First-principles data

With r²SCAN, we obtain for the (V_Al–Zr_Al) defect complex in wurtzite aluminium nitride (charge -2, atom: N with 2 Al at 1.80 Å and 1 Zr at 1.93 Å, 1.9 Å from the defect) a ground-state q_Bader(N) of -2.02 e and a N Bader charge variation ΔQ with respect to the perfect lattice of 0.38 e. Calculations on a surface N atom (bonded to 3 Si; 0.4 Å below the adsorbate-free surface's top heavy atom) beside reacted CF4 (split into CF2 (on N) and 2 × F (on Si)) on bare β-Si3N4(0001) (coverage 0.67 per nm²) with r2SCAN on r2SCAN+rVV10 geometries (remark: the surface is metastable, as it has a lower form; other products may be lower) yield a Bader atomic charge q(N) in the electronic ground state of -2.23 e and a net Bader charge of the core-ionized nitrogen atom, core-hole charge included of -1.69 e.